Compound; Space group; Case; Theory; Remark; Result
SiH(ads) layer on NiSi(010) (Ni/Si-term., b < a < c); -; 1.16 nm² of surface per periodic cell; optB88-vdW//rev-vdW-DF2; not checked against measurements; "average formation energy per adsorbate with respect to SiH4 and H2 gases, 0.9 adsorbates/nm² -0.73 eV; average formation energy per adsorbate with respect to SiH4 and H2 gases, 6.9 adsorbates/nm² -0.86 eV; average formation energy per adsorbate with respect to SiH4 and H2 gases, 13.9 adsorbates/nm² -0.35 eV"
interstitial O in amorphous InGaZnO4 of low density (5.24 g/cm³); -; at a site where it rests at charge 0 as a peroxide ion, with O bonded to In at 2.14 Å, In at 2.15 Å, and O bonded to Zn at 2.04 Å, In at 2.28 Å, Fermi level at the conduction band minimum, against ½O2; HISS; "a learned potential made the glass; not checked against measurements, and a related check on crystals missed; one site in one model"; E_form, charge state 0 0.96 eV
SiHCH3 adsorbate on the Co/Si-terminated CoSi(100) facet; -; -; rev-vdW-DF2; some starts fell apart, so it may be short-lived; "net QTAIM charge on the adsorbate 0.25 e; adsorbate-induced work function change, one adsorbate per 1.17 nm² -0.41 eV; ω_max of the adsorbate (harmonic) 3039 cm-1"
bixbyite In2O3; Ia-3; Sn on In's site next to a vacancy of In, charge -1, spin 1/2, on the In site with 6 O at a mean 2.18 Å and the In site with 6 O at a mean 2.19 Å, about C1 symmetry, nucleus: In with 6 O at 2.16 to 2.20 Å, 2.2 Å from the atom with the most spin; DFT-HSE06; this charge is never the stable one; "CQ(¹¹⁵In) 171 MHz; quadrupole asymmetry parameter 0.14; Voronoi spin population of the atom -0.006 electrons; atomic s spin population ρs (PAW sphere) -0.006 electrons; atomic p spin population ρp (PAW sphere) -0.006 electrons; atomic d spin population ρd (PAW sphere) 0.003 electrons"